First-principles data

| Compound | Space group | Case | Theory | Remark | Result |
|---|---|---|---|---|---|
| HfZrO$_4$ (hafnium zirconate) | Pc | Sr incorporated on the Hf sublattice next to N incorporated on the O sublattice, polar orthorhombic phase, Hf and Zr in alternate (001) planes, charge +2, at a 3-fold site of O, C1 symmetry, local vibrational mode: the 2nd highest of 2, an asymmetric O-N-O stretch | RPBE at r²SCAN's lattice | its lab check passed, but had no case like this | harmonic wavenumber 970 cm-1 |
| wurtzite zinc(II) oxide | - | vacancy on the O sublattice next to Ag incorporated on the Zn sublattice, in its lowest form at each charge | DD-r²SCAN | not checked against measurements | lowest principal value of the elastic dipole (positive if it expands the crystal) (charge -1, Fermi level at the valence band top) -4.4 eV; middle principal value of the elastic dipole (positive if it expands the crystal) (charge -1, Fermi level at the valence band top) -4.2 eV; highest principal value of the elastic dipole (positive if it expands the crystal) (charge -1, Fermi level at the valence band top) -2.6 eV |
| ZrSi$_2$ (zirconium disilicide) | Cmcm | Be incorporated on the Zr sublattice, rich limits set by the pure elements or spontaneous vacancies, ignoring other compounds | optB86b-vdW on r²SCAN geometries | not checked against measurements | solution energy (Zr-rich, Be from bulk Be) 4.16 eV; solution energy (Si-rich, Be from bulk Be) 2.15 eV |
| Pd2Si | P-62m | dissolved Ir, rich limits set by the pure elements or spontaneous vacancies, ignoring other compounds | RPBE on r²SCAN geometries | not checked against measurements; this route is in doubt | equilibrium activation energy of diffusion as an interstitial, from its most stable site (Pd-rich) 2.33 eV; equilibrium activation energy of diffusion as an interstitial, from its most stable site (Si-rich) 3.33 eV |